Relaxed structures from a DFT study of a free-standing (0001) film of 6 cation layers cut from hexagonal (P-3m1) La2O3; indexed on a 3.9 × 3.9 × 6.1 Å cell, 2×2 cell, bare

They can include metastable forms, forms that only their symmetry keeps from distorting, and reference structures, such as a clean host or a free molecule. Many lattices were held, and may come from another functional. Learned potentials proposed many of the starting structures, and made any amorphous part.

A film (24 La and 36 O atoms), relaxed in r2SCAN+rVV10:
60
Lattice="7.8549 0 0 3.9274 6.8025 0 0 0 30.4" pbc="T T F"
O 1.967 1.139 7.016
O 5.894 1.139 7.017
O 3.93 4.54 7.017
O 7.858 4.541 7.017
La 3.931 2.273 7.622
La 7.858 2.273 7.622
La 5.894 5.674 7.623
La 9.822 5.674 7.623
O 0.004 0.006 9.128
O 3.932 0.006 9.128
O 1.968 3.406 9.128
O 5.895 3.406 9.128
La 1.967 1.139 10.61
La 5.894 1.139 10.61
La 3.931 4.54 10.61
La 7.858 4.54 10.61
O 3.931 2.273 11.269
O 7.859 2.272 11.269
O 5.895 5.674 11.268
O 9.823 5.674 11.268
O 1.967 1.139 13.051
O 5.895 1.139 13.051
O 3.931 4.54 13.051
O 7.859 4.54 13.051
La 3.932 2.273 13.709
La 7.859 2.273 13.709
La 5.895 5.674 13.708
La 9.823 5.674 13.709
O 0.004 0.005 15.2
O 3.931 0.005 15.201
O 1.968 3.407 15.2
O 5.896 3.407 15.2
La 1.967 1.138 16.692
La 5.894 1.138 16.692
La 3.93 4.539 16.692
La 7.858 4.539 16.692
O 7.858 2.272 17.35
O 3.931 2.271 17.35
O 5.894 5.673 17.35
O 9.822 5.673 17.35
O 1.967 1.137 19.132
O 5.894 1.137 19.132
O 3.93 4.539 19.132
O 7.858 4.539 19.132
La 3.931 2.271 19.791
La 7.858 2.27 19.791
La 5.894 5.672 19.791
La 9.822 5.672 19.791
O 0.003 0.004 21.273
O 3.931 0.004 21.272
O 1.966 3.405 21.273
O 5.894 3.405 21.272
La 1.965 1.135 22.778
La 5.893 1.135 22.778
La 3.929 4.536 22.778
La 7.856 4.536 22.778
O 3.93 2.269 23.383
O 7.857 2.269 23.384
O 5.894 5.67 23.383
O 9.821 5.67 23.384
